First-principles data

Task: estimate the LAK result for HfSi (Cmmm) (remark: doubtful: it includes the strain energy of another functional's geometry).
Answer: energy of formation -0.3 eV per atom
In the lab, HfSi (Pnma) shows a formation enthalpy of -142 kJ/mol, or -0.737 eV/atom (298 K).